Simulation summary

compound  space group  system  functional  remark  result
Mn substituting for Si at the (110) twin boundary in MnP-type NiSi  -  2.94 solute atoms per nm²  LDA + Landauer transport  the same calculation in r2SCAN missed its lab check on pure metals' clean boundaries; what a magnetic solute adds depends strongly on the functional; may not be converged  spin-up specific resistance 3.19 fΩ m²; spin-down specific resistance 3.23 fΩ m²
isolated K atom on defective free-standing ML 1T-HfS₂ (one V_S, upper S sublayer)  -  at the saddle point for penetration through the sheet  r2SCAN+rVV10  -  height above the mid-plane of the sheet -0.90 angstrom; Bader charge on the K atom 0.78 e; shortest potassium–sulfur distance 2.76 angstrom; shortest potassium–hafnium distance 3.56 angstrom; structural deformation energy of the sheet 4.39 eV
Ir(111)-(2×2) with 0.25 ML of O in fcc sites  -  C atom (bonded to 3 H and Pt; 5.4 Å above the adsorbate-free surface's top heavy atom) of intact adsorbed Pt(MeCp)Me3, surface concentration Γ = 0.98 nm⁻²  RPBE ΔSCF on r2SCAN+rVV10 geometries  not checked against measurements; a charge-transfer final state, so the main line may lie higher  C 1s core-electron binding energy shift ΔCEBE relative to C with 3 H and Pt as bonded neighbours in Pt(MeCp)Me3 vapour, after adding the work function of the surface without the adsorbate 0.33 eV
Σ37 (43-70) twin boundary in WC-type TaN  -  -  r2SCAN meta-GGA  not checked against measurements  excess energy of the grain boundary per unit area 2.202 J m-2; grain boundary expansion (excess volume per unit area) 0.18 angstrom
process AsF₅(g) + e⁻ → AsF₄(g) + F⁺(g) + 2e⁻  -  -  ωB97M-V//ωB97X-D3(BJ)  not checked against measurements  thermochemical threshold Eth(0 K) 21.63 eV
the gas-phase dissociative electron attachment e⁻ + H2SO4 → SO2(OH) + OH⁻  -  parent molecule: sulfuric acid  B2GP-PLYP-D3(BJ)//ωB97X-D3(BJ)  not checked against measurements  thermochemical threshold Eth(0 K) 2.01 eV
interstitial H near the SiO₂/4H-SiC interfaces on both polar faces  -  1.5 Å into the amorphous SiO2 from interface 2, the C face, (000-1), of 4H-SiC against SiO2, bonded to 2 O at charge +1, bonded to 1 O at charge -1, Fermi level at the VBM of 4H-SiC, against H2 molecules  r2SCAN meta-GGA  one site in one model; the H stays a proton, with its electrons on the stack's own atoms; not checked against measurements  formation energy (q = 0) 1.02 eV
monoclinic HfO2  P21/c  interstitial C, net spin 1 μB at charge -1 and 0 μB at charge -2, in a metastable form at charge -1  r2SCAN meta-GGA  one charge is never the lowest (negative U); such energies were too low in their lab check  vertical PL energy, conduction band electron captured by the defect at q = -1 0.84 eV; optical ionization energy (vertical) for electron detrapping from charge -2 2.99 eV
non-crystalline In-Ga oxide of metal composition In:Ga = 1:1  -  O atom (bonded to 4 In; to 3 In and 1 Ga without the defect; 3.38 Å from the defect) at interstitial H (charge -1; as a hydroxyl; nearest metals Ga at 2.4 Å, In at 2.6 Å, In at 2.7 Å, Ga at 2.8 Å and Ga at 2.9 Å)  LAK on r2SCAN geometries  such values missed their lab check; a learned potential made the glass; the structure isn't a minimum in HSE06; metals trap two of the electrons, and in HSE06 such forms are almost never as stable as charge +1; includes a lasting rearrangement of the glass; the sign means little, as η is near 1  ¹⁷O quadrupolar coupling constant C_Q -2.47 MHz
gas-phase fragmentation of the OsH₃⁻ anion to OsH₂⁻ and atomic hydrogen  -  -  ωB97M-V//ωB97X-D3(BJ)  not checked against measurements; a ground state's spin is unsure  energy change on dissociation at 0 K 2.71 eV
first transition state in the aqueous cleavage of the Si-O bond of Si(OH)F2-OSiH3 (a cluster model of SiO2) by F⁻ with NH4⁺  -  3 further explicit waters, etchant at 1 mol/L, its parts already together, associative path; at this point: Si-F forms  B3LYP-D4/C-PCM  -  interatomic distance r(Si-O) for the bond to the departing group 1.617 angstrom; absolute value of the imaginary frequency 191 cm-1; silicon–fluorine separation along the forming bond 2.271 angstrom; angle between the incoming and leaving groups at the reaction center 82 degrees
SnO2 (P42/mnm) with Ti on 2.08% of the Sn sites (5.7×10²⁰ cm⁻³)  -  periodic array of neutral dopants, at the undoped r2SCAN lattice, no spin-orbit coupling  LAK on r2SCAN geometries  not checked against measurements  mean energy of the lowest Ti d level in the conduction band (above the valence band edge) 3.12 eV; bottom of the lowest Ti d level in the conduction band (above the valence band edge) 3.09 eV; top of the lowest Ti d level in the conduction band (above the valence band edge) 3.13 eV; filling of the lowest Ti d level in the conduction band 0.0 %; share on Ti of the lowest Ti d level in the conduction band 83 %